DFT results

We ran PBEsol on Zr substituting for W in WRuP2 (Pmn21) (25% Zr) and found that its average DOS within approximately ±0.4 eV of the Fermi level is 0.585 states/eV per atom.
When As on the Se site (As_Se) in ordered GaSe0.25S0.75 (P3m1, No. 156) (-2.4% biaxial strain in the (0001) plane, 1/4 doping) is calculated with LDA (remark: doubtful: the moment doesn't fit the electron count, so bands are partly filled on this k-mesh), the net magnetic moment of the simulation cell (spin only) is 0.540 μ_B and the largest atomic spin magnetic moment is 0.111 μ_B.
We ran PBEsol on Sb substituting for P in LiFeP (P4/nmm) (1 in 8) and found that its lattice constant a is 3.681 Å, its lattice parameter c is 5.921 Å, its average distance from the dopant site to its 4 nearest neighbors is 2.469 Å and its change in cell volume per atom is 3.505 %.
When a (110) film of MnZnS2 (about 7 Å thick ({100} on the underlying cubic axes)) is calculated with LDA, the lattice constant a is 4.892 Å, the lattice parameter b is 4.975 Å, the mean nearest-neighbour distance is 2.418 Å and the out-of-plane distance between the outermost atoms is 5.125 Å.